Simulation summary

Q: What does TASK give for Ag$_{2}$HgSiS$_{2}$Te$_{2}$ (space group C2, no. 5)?
A: The hole mass (harmonic mean over directions) is 0.853 m_e.

Q: What does WC give for YFe2N6 (space group P6/mmm) (remark: doubtful)?
A: The density of states within about 0.2 eV of the Fermi level is 0.278 states/eV per atom.

Q: What does PBEsol give for Pb2Mg3S4Se (space group R3m)?
A: The volume is 27.2 Å³ per atom.

Task: estimate the r²SCAN result for SrCu$_{3}$ intermetallic (space group R$\bar{3}$m, no. 166).
Answer: volume 19.7 Å³ per atom

Task: estimate the HSE06+D3 result for Ge$_{6}$H$_{14}$O$_{5}$ (space group C2, no. 5) (at 3 GPa).
Answer: mean electron effective mass 0.82 electron masses

Task: estimate the SevenNet-l3i5 (machine-learned potential) result for Zr$_{2}$CdAl intermetallic (space group P4/mmm, no. 123) (fixed Zr$_{2}$ZnAl cell) (remark: doubtful: it relaxed to a cell whose proportions differ from the given one's by over 8%).
Answer: elastic constant C44 77.23 GPa and Poisson's ratio (Hill average) 0.414

Task: estimate the PBEsol result for RbKNaSb (space group P63mc).
Answer: volume 38.5 Å³ per atom

Task: estimate the PBE0 result for RbHSe (rubidium hydrogen selenide) (space group P2$_{1}$/m, no. 11).
Answer: bulk modulus 11 GPa

Task: estimate the r²SCAN result for NdPt$_{2}$Zn$_{3}$ intermetallic (space group P6/mmm, no. 191) (remark: doubtful).
Answer: density of states within about 0.2 eV of the Fermi level 0.858 states/eV per atom and spin polarisation near the Fermi level 50.27 %

Task: estimate the r²SCAN result for InGa$_{3}$Sb$_{2}$As$_{2}$ (space group P3m1, no. 156) (+3.6% strain along the [1$\bar{1}$00] axis, no transverse cell relaxation).
Answer: energy relative to the unstrained cell 9.973 meV/atom and uniaxial stress, positive in tension 3.228 GPa

Q: What does r²SCAN give for Pb6S2SeTe3 (space group Pmmm)?
A: The formation energy is -0.53 eV per atom.

Task: estimate the PBEsol result for MnRh$_{2}$Cd$_{4}$ intermetallic (space group P4/mmm, no. 123) (fixed MnRh$_{2}$Ga$_{4}$ cell).
Answer: net magnetic moment 0.00 μB per atom